Computed values

Calculations on a surface Zr atom (bonded to 6 O, and to F and C of the adsorbate; 1.2 Å below the adsorbate-free surface's top heavy atom) beside reacted hexafluorobutadiene (split into C4F4 (on O and Zr) and 2 × F (on Zr)) on clean monoclinic ZrO2(-111) slab (coverage = 0.75/nm2) with r2SCAN ΔSCF on r2SCAN+rVV10 geometries (remark: its lab check passed, but had no case like this; its calibration, in a metal, may not carry over; other products may be lower; less sure for a transition metal in a compound) yield a core-level Zr 3d5/2 binding energy (from the vacuum level of the adsorbate-free surface, calibrated to one measured line) of 186.76 eV.